monoclinic hafnium oxide, complex of H at an interstitial site and an Al-for-Hf substitution, M_tot = 1 μ_B at q = +1, M_tot = 0 μ_B at q = 0 by HSE06 (remark: the same atoms are lower as another defect; the host also self-traps holes; such energies were too low in their lab check) -> vertical photoionization energy for hole emission from charge state +1 1.75 eV